Calculated properties

GdZr7O15F in P1 / DFT-r2SCAN (remark: the magnetic order is undecided) / largest site-resolved magnetic moment 6.84 Bohr magnetons / magnetization 0.28 T / lowest energy among non-FM spin configurations, referenced to FM 0.0 meV per magnetic atom